r2SCAN+D3(BJ)-ATM run on Ca2O4V(010) slab (Pbam), t_film = 13.7 Å finished: surface formation energy = 1.63 J m⁻²
HSE12s run on NiPdSn2(11-20) slab (P-3m1), t_film = 8.0 Å (remark: doubtful: it includes the strain energy of another functional's geometry) finished: surface formation energy = 1.20 J m⁻²
PBEsol run on matlockite-type gadolinium oxychloride(100) slab, t_film = 5.8 Å finished: surface formation energy = 0.90 J m⁻²
PBEsol+DMFT run on CrPPd(10-10) slab (P-62m), t_film = 5.5 Å finished: maximum long-time d-shell magnetic moment in the paramagnetic phase = 4.109 μB, maximum instantaneous local moment of a d shell = 4.228 μB
LDA run on Ga4GeSb2Te(100) slab (I-42m), t_film = 6.0 Å finished: electron affinity χ = 4.52 eV
LDA run on cadmium telluride (CdTe) (Pbca), (100)-oriented surface, t_film = 7.8 Å finished: ionization energy = 5.62 eV; vs experimental value: CdTe (F-43m): ionisation energy 5.78 eV
optB88-vdW run on HfSSe (P3m1), S_i^{0} defect, pure-element reservoirs, 45-atom supercell (remark: doubtful: it includes the strain energy of another functional's geometry) finished: energy of formation = 1.05 eV
HSE06+D3 run on Mo2SSeTe2 (Cm), two-dimensional crystal, 2 layers thick finished: mean NN distance = 2.507 Å, thickness d from the bottommost to the topmost atom = 10.70 Å, avg. interlayer spacing = 6.915 Å
LDA run on KCaBrI2 (P21/m), (010) surface, 6.9 Å film finished: ionization energy = 5.88 eV
PBEsol run on Bi2SbSr4 (I-42d), Si_Sb defect, 1 out of 4 finished: substitution energy E_sub = 2.26 eV
PBEsol+DMFT run on Ni14SiV (P4/mmm) finished: maximum long-time d-shell magnetic moment in the paramagnetic phase = 0.364 μB, maximum instantaneous local moment of a d shell = 1.887 μB
r2SCAN+SOC run on InMg2PtSr (I4mm), Hg_In defect, 1 out of 5 finished: electronic density of states near the Fermi level (within about 0.4 eV) = 0.489 states/eV per atom